Simulation summary

HgInBr (P4/nmm, tetragonal) / r2SCAN+rVV10 / calculated band-gap energy 0.0 eV
LaZrNi2 (P4/mmm, tetragonal) / r2SCAN / first-neighbor distance r(Zr–Ni) 2.68 angstrom / first-neighbor distance r(La–Ni) 3.19 angstrom
BaIr (P63/mmc) / r2SCAN+rVV10 / average Bader volume of Ba 42.6 Å^3 / average Bader volume of Ir 26.6 Å^3
LiPb2InBr6 (R3, rhombohedral) / r2SCAN+rVV10 / average net Bader charge per Li atom 0.92 e / average net Bader charge per Pb atom 1.21 e / average net Bader charge per In atom 0.73 e / average net Bader charge per Br atom -0.68 e
HfV2 (I4_122, tetragonal) / r2SCAN / worst-axis ρ0λ 44.8 ×10⁻¹⁶ Ω m²
Cu6OF11 (P1, triclinic) / r2SCAN / atomic volume 11 Å3/atom
La3Pt2Cu2Ge4 (Immm, orthorhombic) / r2SCAN / reflectivity (450 nm) 38 % / reflectivity (550 nm) 44 % / reflectivity (633 nm) 43 % / reflectivity (650 nm) 43 %
FePd4Au5 (C2/m) / r2SCAN / density of states at the Fermi level with spin-orbit coupling 0.55 per eV per atom
Ca2MnGeO6 (P2_1/c, monoclinic) / r2SCAN+U / B0 194 GPa
Li2(N2H4)(BH4)2 (P2_12_12_1, orthorhombic) / r2SCAN+rVV10 / electron occupation of the 2p subshell per boron atom 2.9 / normalized first moment of the occupied B 2p projected density of states about the VBM -1.50 eV / electron occupation of the 2p subshell per nitrogen atom 3.9 / normalized first moment of the occupied N 2p projected density of states about the VBM -3.80 eV / electron occupation of the 1s subshell per hydrogen atom 0.8 / normalized first moment of the occupied H 1s projected density of states about the VBM -3.20 eV
SrMoNiP2 (I-4m2, tetragonal) / r2SCAN / absorptive part of the interband relative permittivity at 3 eV 9.1 / absorptive part of the interband relative permittivity at 5 eV 6.3
KLi4Ag3F12 (Im-3, cubic) / r2SCAN / absorptive part of the interband relative permittivity at 3 eV 1.1 / absorptive part of the interband relative permittivity at 5 eV 0.72
RbTmSnI6 (P312, trigonal) / r2SCAN+rVV10 / formation enthalpy -1.2 eV atom⁻¹
Pd9SnSb2 (P4/mmm, tetragonal) / r2SCAN / zz component of the Sn electric-field-gradient tensor in its principal axis system -1.00 ×10²¹ V/m² / asymmetry parameter η of the Sn EFG tensor 0.00 / zz component of the Sb electric-field-gradient tensor in its principal axis system 1.52 ×10²¹ V/m² / asymmetry parameter η of the Sb EFG tensor 0.00 / absolute value of the nuclear quadrupole coupling constant of antimony 20.0 MHz / highest nuclear quadrupole resonance frequency of antimony 5.99 MHz
Mo2Co3Ir3 (Pm, monoclinic) / r2SCAN / average net Bader charge per Mo atom 1.00 e / average net Bader charge per Co atom 0.11 e / average net Bader charge per Ir atom -0.78 e
Y2Pt4CuSb3 (P-4m2, tetragonal) / r2SCAN / average net Bader charge per Y atom 1.82 e / average net Bader charge per Pt atom -1.18 e / average net Bader charge per Cu atom 0.13 e / average net Bader charge per Sb atom 0.31 e
Fe7Co (Pmmm) / r2SCAN / magnetisation μ0M 2.55 T / spin polarization at the Fermi level -59 %
Ca3Mg2Cu2Sb4 (P-3m1, trigonal) / r2SCAN+rVV10 / effective hole mass parallel to the ab plane 0.15 m0 / mh* (∥ c) 2.4 m0
Cs3Rb3MgCl8 (R-3m, rhombohedral) / r2SCAN+rVV10 / electron occupation of the 5p subshell per cesium atom 6.0 / normalized first moment of the occupied Cs 5p projected density of states about the VBM -6.11 eV / electron occupation of the 4p subshell per rubidium atom 6.0 / normalized first moment of the occupied Rb 4p projected density of states about the VBM -8.44 eV / electron occupation of the 3p subshell per chlorine atom 5.8 / normalized first moment of the occupied Cl 3p projected density of states about the VBM -0.66 eV
RhZn2 (I4_1/amd, tetragonal) / r2SCAN / average Bader volume of Rh 17.0 Å^3 / average Bader volume of Zn 11.8 Å^3
CeRhAl (Pnma, orthorhombic) / r2SCAN / electron occupation of the 5d subshell per cerium atom 2.3 / EF-referenced center of mass of the occupied Ce 5d partial DOS -2.49 eV / electron occupation of the 4f subshell per cerium atom 1.1 / EF-referenced center of mass of the occupied Ce 4f partial DOS -0.67 eV / electron occupation of the 4d subshell per rhodium atom 8.3 / EF-referenced center of mass of the occupied Rh 4d partial DOS -2.78 eV
HfTiMnRu (F-43m) / r2SCAN / absolute local spin moment on Hf including SOC 0.18 μ_B / absolute local spin moment on Ti including SOC 0.61 μ_B / absolute local spin moment on Mn including SOC 1.65 μ_B / absolute local spin moment on Ru including SOC 0.18 μ_B / total spin magnetic moment with spin-orbit coupling 0.69 μB per formula unit
NpB2 (P6/mmm) / r2SCAN / density of states at the Fermi level 0.59 per eV per atom
VRh2Al3 (P4/mmm, tetragonal) / r2SCAN / magnetic moment 0.0 Bohr magnetons per atom